Computed values

Formula; Space group; Theory; Nb NQCC (absolute value) [MHz]; Highest Nb NQR frequency [MHz]; Electric field gradient (EFG) Vzz at tin nuclei [×10²¹ V/m²]; Asymmetry parameter η of the Sn EFG tensor
Ru2NbSn intermetallic; I4/mmm, no. 139; r2SCAN; 4.17; 0.695; -0.91; 0.00